{"compound": "InGaAlP3", "space_group": "Imm2", "system": "(010) surface, 4.0 Å film", "method": "PBE+D3(BJ)", "remark": "doubtful: it includes the strain energy of another functional's geometry", "surface energy σ [J/m²]": 0.82}
{"compound": "Sc2Ge2Se2S3", "space_group": "P3m1", "method": "rev-vdW-DF2", "theoretical density [g/cm³]": 4.155, "mean NN distance [angstrom]": 2.643, "unit-cell parameter a [angstrom]": 3.821, "unit-cell edge length c [angstrom]": 15.46, "average nearest-neighbor distance around Se (CN = 3) [angstrom]": 2.697, "average nearest-neighbor distance around S (CN = 3) [angstrom]": 2.637}
{"compound": "ordered Rb2S0.5Te0.5", "space_group": "R-3m", "system": "neutral missing Rb atom (4-fold site), simulation box of 24 atoms", "method": "DFT (PBE)", "net magnetic moment of the simulation cell (spin only) [μB]": 0.999, "maximum local spin moment [μB]": 0.115}
{"compound": "Zn3Cd3Se3TeS2", "space_group": "Cm", "method": "PET-OMat-S (machine-learned potential)", "bulk modulus B_0 [GPa]": 49}
{"compound": "CoCuAl2", "space_group": "Pmn21", "system": "(100) surface, 6.2 Å film", "method": "DFT (PBEsol)", "surface energy σ [J/m²]": 1.67}
{"compound": "GaScN2", "space_group": "R3m", "system": "(11-20) surface, 8.3 Å film", "method": "MACE-MPA-0 (machine-learned potential)", "surface energy σ [J/m²]": 1.23}
{"compound": "intermetallic Cu3Ir", "space_group": "Pm-3m", "method": "DFT (PBEsol)", "theoretical density [g/cm³]": 13.12, "mean NN distance [angstrom]": 2.578, "unit-cell parameter a [angstrom]": 3.646, "average nearest-neighbor distance around Ir (CN = 12) [angstrom]": 2.578, "average nearest-neighbor distance around Cu (CN = 12) [angstrom]": 2.578}
{"compound": "HfTa2ZrNbC5", "space_group": "Imm2", "system": "(010) surface, 4.5 Å film", "method": "MACE-MPA-0 (machine-learned potential)", "surface energy σ [J/m²]": 1.98}